First-principles data

| Compound | Space group | System | Method | Remark | Result |
|---|---|---|---|---|---|
| La-substituted Pbca Hf0.5Zr0.5O2 (antipolar orthorhombic), La/(all cations) = 6.25%, compensating O vacancy site fraction = 1.56% | - | lattice-matched to the polar phase's (001) plane under -3% biaxial strain, own minimum-energy orientation, cation disorder from a single Hf15Zr15La2O63 SQS | r²SCAN | not checked against measurements | ΔE vs. polar Pca21 film -70.5 meV per formula unit |
| gas-phase reaction SnEt4 + HF → SnEt3F + C2H6 | - | - | ωB97M-V//PBE0-D3(BJ) | not checked against measurements; the barrier from the reactants' complex may be much higher | enthalpy of activation, ΔH‡, at T = 298 K for a single step, with separated reactants as the zero of enthalpy 80.0 kJ/mol; single-step activation free energy from separated reactants at 298 K and 1 bar 122 kJ/mol; single-step activation free energy from separated reactants at 500 K and 1 bar 150 kJ/mol; single-step activation free energy from separated reactants at 700 K and 1 bar 178 kJ/mol |
| amorphous HfO2 with 6.7 OH/nm² | - | reaction [C6H6N]* + HfCp2Me2 → Me* + [C6H6N]Hf(C5H5)2Me (HfCp2Me2 = bis(cyclopentadienyl)dimethylhafnium) at a full inhibitor layer of aniline (bound by aniline + OH* → C6H6N* + H2O; 4.2 per nm²), 1.19 nm² supercell, gas pressure 10 Pa | transition-state theory on optB88-vdW//r²SCAN+rVV10 | not checked against measurements; one patch of a glass that a learned potential made; with estimated vibrations | Arrhenius activation energy E_a with the adsorbed state as initial state, T = 250 °C 2.33 eV; common logarithm of the forward reaction rate coefficient (per second, from the adsorbed state) at 250 °C -11.1; log10 of the reverse rate constant in s⁻¹ at 250 °C -8.7; activation energy from the local Arrhenius slope for gaseous product desorption at 250 °C 1.19 eV; log10[k_des(product) (s⁻¹)] at 250 °C 8.3; log10 of the reactive sticking probability at 250 °C -21.8 |
| HZO (HfZrO4) | Pc | W(Hf) defect, spin state with total moment 1 μB for defect charge -3 and 0 μB for defect charge -4 | DD-r²SCAN | - | offset ΔQ of the potential energy curve minima for charge states -3 and -4 7.36 amu^½ Å; largest atomic displacement between the -3 and -4 charge states 0.46 angstrom |
| amorphous oxide of In and Ga in the atomic ratio 1:1 | - | O atom (neighbours Ga at 1.89 Å (which has 5 O), In at 2.13 Å (5 O), In at 2.14 Å (6 O)), defect-free, melt-quenched sample 4 | HSE06 ΔSCF on r²SCAN geometries | not checked against measurements; a learned potential made the glass | O 1s core-level shift (CLS) from the mean O binding energy in the pristine film -0.86 eV |
| amorphous oxide of In and Ga in the atomic ratio 1:5 | - | O atom (bonded to 2 In and 1 Ga; to 2 In and 2 Ga without the defect; 3.13 Å from the defect) at an O vacancy (charge +2; the missing O was bonded to 4 Ga; nearest metals Ga at 2.2 Å, Ga at 2.2 Å, Ga at 2.5 Å, Ga at 2.7 Å and Ga at 3.5 Å) | HSE06 on r²SCAN geometries | such values missed their lab check; a learned potential made the glass | oxygen-17 quadrupolar coupling C_Q 5.73 MHz |
| decomposition of Si2H6* to SiH3SiH2* + H* over silicon-terminated tetragonal MoSi2(112) with preadsorbed molybdenum (19.4 atoms/nm²) | - | supercell area of 1.24 nm² | optB88-vdW//rev-vdW-DF2 | the same calculation in rev-vdW-DF2 missed its lab check on clean surfaces' barriers; the surface itself rearranges; the layer rearranges into a lower form than its reference; an adsorbed state may be short-lived; it may split as it lands; only an estimate, as no saddle converged | activation energy from the adsorbed reactant 0.04 eV |
| oxygen vacancy (V_O) close to the interface between amorphous Al2O3 and amorphous InGa3Zn2O8 | - | 0.4 Å into the amorphous Al2O3 from interface 2, total charge +1, reaction: H in the O vacancy → the vacancy + H on a nearby anion | HISS | one path at one site in one model; the products have a lower arrangement; not checked against measurements | reverse activation energy 0.37 eV; E_FS − E_IS 1.50 eV |
| c-boron arsenide | - | C(B) defect, defects of charge +1 at 1 × 10²⁰ cm⁻³, no scattering by free electrons or holes | HSE06 (partly with r²SCAN force constants) + T-matrix and Boltzmann transport | the same calculation in r2SCAN missed its lab check on dopants that give free carriers | κ_lat at 300 K with the defects modeled as pure mass disorder 1620 W m⁻¹ K⁻¹; lattice thermal conductivity κ_L at 300 K including only the force-constant perturbation of the defect 766 W m⁻¹ K⁻¹ |
| IrAl | Pm-3m | free-standing (110) slab, 0.64 nm thick,, 3 ML thick | r²SCAN | not checked against measurements | formation energy per atom relative to the parent bulk crystal at 0 K 0.579 eV/atom; energy relative to bulk, normalised to the nominal surface area (T = 0 K) 2.20 J/m² |
| substitutional Cu at a top-layer Al site of the Al/Co-terminated CoAl(110) surface | - | - | RPBE on rescaled rev-vdW-DF2 geometries | the same calculation in rev-vdW-DF2 missed its lab check on pure metals | E_sub (Cu replacing Al, solid Cu and Al as references) 1.62 eV; segregation energy relative to the equivalent site 4.1 Å below the surface (negative if this site is favored) -0.13 eV |
| amorphous oxide of In and Zn in the atomic ratio 1:1 | - | Zn atom (neighbours O at 1.93, 1.95 and 2.06 Å; H at 1.71 Å; nearest metal Zn at 2.97 Å; 1.71 Å from the defect) at an O vacancy holding one H (charge -1; as H on metal; the missing O was bonded to 1 In and 3 Zn; nearest metals Zn at 1.8 Å, Zn at 2.1 Å, In at 2.2 Å, Zn at 2.4 Å and Zn at 3.3 Å) | HSE06 on r²SCAN geometries | such values missed their lab check; a learned potential made the glass; it may ionize in a larger cell; metals trap two of the electrons, and in HSE06 such forms are almost never as stable as charge +1 | C_Q(⁶⁷Zn) -17.8 MHz; asymmetry η_Q of the quadrupole coupling tensor 0.84 |
| gaseous TiF(OH) | - | name: fluoro(hydroxo)titanium | ωB97X-D3(BJ) | - | d(Ti–F) 1.825 angstrom; d(Ti–O) 1.814 angstrom; F–Ti–O valence angle 152 ° |
| a-In–Ga–Zn–O with cation ratio In:Ga:Zn = 3:1:1 | - | In atom (neighbours O at 2.03, 2.04, 2.09 and 2.15 Å; nearest metal In at 3.22 Å; 2.35 Å from the defect) at an O vacancy (charge +1; the missing O was bonded to 2 In and 2 Zn; nearest metals Zn at 1.7 Å, In at 2.1 Å, Zn at 2.3 Å, In at 2.4 Å and In at 3.8 Å) | LAK on r²SCAN geometries | a learned potential made the glass; it may ionize in a larger cell; this form is never the stable one in HSE06 | l = 0 component of the spin population in the atom's PAW augmentation sphere 0.002 electrons; p-electron spin moment of the atom within its PAW sphere -0.002 electrons; d contribution to the atomic spin moment inside the PAW sphere 0.000 electrons |
| Mo ad-cluster of 4 atoms on Co(0001) | - | unreacted with the surface | RPBE | the same calculation in r2SCAN+rVV10 missed its lab check | energy of the heaped or upright form less the flat-lying form 1.09 eV |
| (Al2Ga)≡N• dangling bond near the Si3N4/polar Al0.25Ga0.75N interfaces | - | 0.8 Å into the Al0.25Ga0.75N from interface 2, the N face, (000-1), of Al0.25Ga0.75N against Si3N4, total charge 0, reaction: N-H + H′2 → N-H′ + HH′ | r²SCAN | one path at one site in one model; an end point may not be fully relaxed; more than one step, with one saddle converged; the path dips below its end; only H's modes are counted; not checked against measurements | change in forward barrier height due to zero-point energy, for hydrogen -0.151 eV; zero-point energy correction to the forward activation energy, with deuterium -0.107 eV; zero-point energy correction to the reverse barrier for hydrogen -0.151 eV; ZPE(transition state) − ZPE(final state) for deuterium -0.107 eV; ΔZPE of reaction for H 0.000 eV; reaction ZPE change, products minus reactants, with D 0.000 eV |
| amorphous Ga2O3 | - | Ga atom (bonded to 4 O; 2.41 Å from the defect) at interstitial H (charge -1; as a hydroxyl; nearest metals Ga at 2.4 Å, Ga at 2.6 Å, Ga at 2.7 Å, Ga at 2.8 Å and Ga at 2.9 Å) | LAK on r²SCAN geometries | such values missed their lab check; a learned potential made the glass; metals trap two of the electrons, and in HSE06 such forms are almost never as stable as charge +1; includes a lasting rearrangement of the glass | quadrupole interaction constant C_Q of the ⁷¹Ga nucleus 19.8 MHz |
| rock-salt magnesium oxide | - | F(i) defect, Δμ_i = 0 for all elements, relative to the elemental phases | HSE | a lower state may be missing; the guest may have taken a host atom's site; not checked against measurements | formation energy at the VBM for charge state +1 -1.18 eV |
| Si(111), with one H on each top Si atom | - | etch step (*Si)Si(OH)3 + H2O(g) + H2O(g) → *SiH + H2O(g) + Si(OH)4(g) (H2O breaking the last Si-Si back bond, with a second H2O as the proton's relay; once the site has reacted with 2 H2O), 1.15 nm² cell | r²SCAN+rVV10 | this method missed its lab check on barriers; may include the relief of strain in an etched pit | reverse energy barrier ΔE‡ relative to an intermediate 2.40 eV |
| amorphous InGaZnO4 | - | Zn atom (bonded to 5 O; 2.76 Å from the defect) at interstitial H (charge -1; as a hydroxyl; nearest metals Zn at 2.6 Å, Ga at 2.7 Å, In at 2.7 Å, Zn at 2.8 Å and Ga at 2.8 Å) | r²SCAN | not checked against measurements; a learned potential made the glass; metals trap two of the electrons, and in HSE06 such forms are almost never as stable as charge +1; without the cell's charged background, about 0.2 eV higher per unit of positive charge; with the core hole its sign may differ | initial-state Zn 1s core-level binding energy shift relative to the Zn average in the defect-free film 0.22 eV; Zn 1s BE shift (initial state only, same atom, defective minus pristine) 0.20 eV |
| the gas-phase dissociative electron attachment e⁻ + CF3SO3H → SO2(OH)⁻ + CF3 | - | parent molecule: trifluoromethanesulfonic acid | B2GP-PLYP-D3(BJ)//ωB97X-D3(BJ) | not checked against measurements | thermochemical reaction threshold ΔE(0 K) -0.45 eV |
| the gas-phase dissociation Sn(OMe)3⁻ → Sn(OMe)2⁻ + OCH3 | - | - | ωB97M-V//ωB97X-D3(BJ) | not checked against measurements | dissociation energy (T = 0 K) 3.59 eV |
| gas-phase reaction BMe2(StBu) → BMe2 + StBu | - | - | r²SCAN-D4//PBE0-D3(BJ) | not checked against measurements | BDE at 298 K 417.7 kJ/mol |
| an isolated pair of neutral Tc and Ir atoms | - | lowest electronic state found | scalar-relativistic r²SCAN | - | HOMO energy at 0.35 Å -3.69 eV; HOMO energy at 0.4 Å -3.80 eV; HOMO energy at 0.45 Å -2.61 eV; HOMO energy at 0.5 Å -3.12 eV; HOMO energy at 0.6 Å -3.58 eV; HOMO energy at 0.7 Å -4.10 eV |
| polar Pca2₁ phase of Hf0.5Zr0.5O2 with 6.25 cat.% Sc and compensating vacancies on 1.56% of O sites | - | lattice-matched to the polar phase's (111) plane under 0% biaxial strain, own minimum-energy orientation, cation disorder from a single Hf15Zr15Sc2O63 SQS | r²SCAN+rVV10 | not checked against measurements | ΔE vs. polar Pca21 film -0.1 meV per formula unit |
| O–Si bond scission of SiO* to O* + Si* over the Al/Sc termination of Al3Sc(111) | - | - | rev-vdW-DF2 | not checked against measurements | ΔE_rxn (species adsorbed separately) -1.28 eV |
| c-indium oxide | - | Ti(In)-O(i) pair, ground-state configuration in each charge state | DD-r²SCAN | not checked against measurements | relaxation volume at charge +1, Fermi level at the top of the valence band -0.4 Å^3; V_rel (q = +1, E_F = CBM) 5.3 Å^3; min. slope of formation energy vs. (001) biaxial tensile strain across orientational variants of the defect, q = +1, E_F = VBM -20 meV/%; largest (most positive) strain derivative of the formation energy among defect orientations, (001) biaxial tension, charge state +1, Fermi level at the valence band maximum 34 meV/%; strain derivative of the defect formation energy for uniaxial stress along [110] (tensile strain positive), charge state +1, E_F at the VBM, minimum over defect orientations -24 meV/%; max ∂E_form/∂ε for [110] uniaxial stress, tension positive, maximum taken over orientations, charge state q = +1, ε_F = VBM 22 meV/% |
| a-In–Ga–Zn–O with cation ratio In:Ga:Zn = 2:1:1 | - | Zn atom (bonded to 5 O at 1.99 to 2.47 Å), defect-free, melt-quenched sample 6 | LAK on r²SCAN geometries | such values missed their lab check; a learned potential made the glass | C_Q(⁶⁷Zn) -7.2 MHz |
| cyclic adsorbate cyclo[C(CH2CH3)CH2CH2CHCHCH] on a Ru(0001) slab | - | - | detailed balance with unit sticking on rev-vdW-DF2 | this method missed its lab check on binding energies | log10 of the rate constant for desorption in s⁻¹ at 200 °C -8.6; log10 of the rate constant for desorption in s⁻¹ at 300 °C -3.8; log10 of the rate constant for desorption in s⁻¹ at 400 °C -0.5 |
| P42/nmc-phase Hf0.5Zr0.5O2 with 12.5% La and 6.25% Ge cation substitution, compensated by vacancies on 3.12% of the O sites | - | 0 GPa, Hf13Zr13La4Ge2O62 quasirandom supercell, single configuration | GGA-PBEsol | not checked against measurements; the tetragonal cell is distorted, and is tetragonal only on average | shortest edge length of the pseudo-cubic unit cell 5.117 angstrom; length of the middle pseudocubic axis 5.164 angstrom; length of the longest pseudocubic cell edge 5.195 angstrom |
| LaF3(0001) facet | - | reaction La(CH3COO)* + F* + CH3COOH(g) → La(CH3COO)2* + HF(g) at a top La atom (originally bonded to 9 F), 1.33 nm² supercell | r²SCAN+rVV10 | not checked against measurements | reaction energy of the ligand uptake step -0.21 eV |
| wurtzite Al0.67Sc0.33N with 8.33% Ga on the cation sublattice | - | 0 GPa, Al28Sc16Ga4N48 quasirandom supercell, single configuration | HSE | - | longitudinal sound velocity v_33^D 8.54 km s⁻¹ |